Computed values

We ran PBEsol+DMFT on FeCo$_{3}$Ga$_{4}$ in P4/mmm, No. 123 and found that its maximum dynamically screened moment of a d shell in the paramagnetic state is 1.587 μB, its largest unscreened (instantaneous) d-shell local moment is 2.187 μB and its quasiparticle mass renormalization is 3.027.

When Co2AgCu in I4/mmm is calculated with PBEsol+DMFT, the maximum dynamically screened moment of a d shell in the paramagnetic state is 1.520 μB and the largest unscreened (instantaneous) d-shell local moment is 1.816 μB.

We ran PBEsol+DMFT on a Ti substitutional (14-fold site) in A15 W (6.25% Ti) and found that its maximum dynamically screened moment of a d shell in the paramagnetic state is 0.041 μB and its largest unscreened (instantaneous) d-shell local moment is 1.581 μB.

We ran PBEsol+DMFT on FeVO$_{4}$ in Imma, No. 74 and found that its maximum dynamically screened moment of a d shell in the paramagnetic state is 4.604 μB and its largest unscreened (instantaneous) d-shell local moment is 4.647 μB.